Calculated properties

r²SCAN+rVV10 gives an MFM capacitor at V = 0 (film: Pca21 Hf0.5Zr0.5O2 (001), both electrodes: Hf (0001)) (film thickness 8 cation planes, ordered cation arrangement, misfit strain taken up by hcp Hf, sharp interfaces, no domain walls, P measured from cubic fluorite) (remark: this method missed its lab check; the electrode is strained by up to 5.1%; includes any change in the interface's bonding) an electron barrier change ΔΦ_n upon polarization switching (away from the electrode minus toward it) of -0.56 eV and an effective electrode screening length (λ_eff) of -0.041 angstrom.
PBEsol on r²SCAN+rVV10 geometries predicts that an MFM capacitor at V = 0 (film: Pca21 Hf0.5Zr0.5O2 (001), both electrodes: Mo (110)) (8 cation planes thick, ordered alloy, bcc Mo strained to fit the film, abrupt single-domain model, polarization counted from cubic fluorite, with Mo in place of all the outermost cations and 1 O added for each outermost cation at its top interface, at the top electrode) (remark: the same calculation in r2SCAN+rVV10 missed its lab check; sensitive to spin; includes any change in the interface's bonding) has an electron barrier change ΔΦ_n upon polarization switching (away from the electrode minus toward it) of 0.34 eV.
r²SCAN+rVV10 gives a short-circuited VN(111)/Zn0.67Mg0.33O(0001)/VN(111) capacitor with a wurtzite film and V-terminated electrodes (single-domain film of 8 cation layers, zigzag-chain ordering of the minority cation, NaCl-type VN coherently strained to the film) (remark: this method missed its lab check; an electrode reconstructed; an interface reacted; carriers spilled into the film in r2SCAN+rVV10, so barriers and fields reflect a pinned band edge, not the interface; includes any change in the interface's bonding) an electron barrier change ΔΦ_n upon polarization switching (away from the electrode minus toward it) of -1.80 eV and an effective electrode screening length (λ_eff) of -0.088 angstrom.
TASK on r²SCAN+rVV10 geometries gives a zero-bias junction of FE Hf0.5Zr0.5O2(001) (Pca2_1) with Ti-terminated TiN(111) on both sides (8 cation planes thick, ordered alloy, rock-salt TiN strained to fit the film, abrupt single-domain model, polarization counted from cubic fluorite, with 1/2 F added for each outermost cation at its top interface, at the top electrode) (remark: the same calculation in r2SCAN+rVV10 missed its lab check; sensitive to spin; includes any change in the interface's bonding) an electron barrier change ΔΦ_n upon polarization switching (away from the electrode minus toward it) of -0.18 eV.
r²SCAN+rVV10 predicts that a shorted capacitor of polar (Pca21) Hf0.5Zr0.5O2 (111) between Ru(0001) electrodes (6 cation planes thick, ordered alloy, hcp Ru strained to fit the film, abrupt single-domain model, polarization counted from cubic fluorite, with Mg in place of all the outermost cations and 1 O removed for each outermost cation at its top interface, at the bottom electrode) (remark: this method missed its lab check; includes any change in the interface's bonding) has an electron barrier change ΔΦ_n upon polarization switching (away from the electrode minus toward it) of -0.26 eV and an effective electrode screening length (λ_eff) of -0.040 angstrom.
RPBE on r²SCAN+rVV10 geometries gives a zero-bias junction of FE Hf0.5Zr0.5O2(001) (Pca2_1) with Ta-terminated TaN(111) on both sides (ordered alloy, 8 cation layers thick, TaN (NaCl structure) strained to the film's in-plane lattice, single-domain state, abrupt interfaces, polarization zero at cubic fluorite) (remark: the same calculation in r2SCAN+rVV10 missed its lab check; an electrode reconstructed; includes any change in the interface's bonding) an electron barrier change ΔΦ_n upon polarization switching (away from the electrode minus toward it) of -0.79 eV.
PBEsol with a finer k-mesh on r²SCAN+rVV10 geometries gives a slab of Pca2_1 Hf0.5Zr0.5O2(111) in contact on both sides with the (111) surface of short-circuited platinum electrodes (6 cation planes thick, ordered alloy, fcc Pt strained to fit the film, abrupt single-domain model, polarization counted from cubic fluorite, with La in place of all the outermost cations and 1/2 O removed for each outermost cation at its top interface, at the top electrode) (remark: the same calculation in r2SCAN+rVV10 missed its lab check; an electrode reconstructed; includes any change in the interface's bonding) an electron barrier change ΔΦ_n upon polarization switching (away from the electrode minus toward it) of 0.34 eV.
PBEsol with a finer k-mesh on r²SCAN+rVV10 geometries gives an MFM capacitor at V = 0 (film: Pca21 HfO2 (111), both electrodes: Ru (0001)) (6 cation planes thick, hcp Ru strained to fit the film, abrupt single-domain model, polarization counted from cubic fluorite, with 1/2 O removed and 1/2 N added for each outermost cation at its top interface, at the top electrode) (remark: the same calculation in r2SCAN+rVV10 missed its lab check; includes any change in the interface's bonding) an electron barrier change ΔΦ_n upon polarization switching (away from the electrode minus toward it) of 0.11 eV.